NaIn2TiI6 (No. 1) by r2SCAN+U+rVV10 shifted to the HSE06 gap -> refractive index at long wavelengths 2.31, electronic permittivity 5.32, refractive index at 589 nm 2.65, birefringence at long wavelengths 0.120, birefringence at 589 nm 0.380, onset of direct absorption at 1 per μm 1.96 eV
Rb2AsCl5 (I4mm) by r2SCAN+rVV10 shifted to the HSE06 gap -> refractive index at long wavelengths 1.83, electronic permittivity 3.33, refractive index at 589 nm 1.88, birefringence at long wavelengths 0.172, birefringence at 589 nm 0.206, Abbe number 21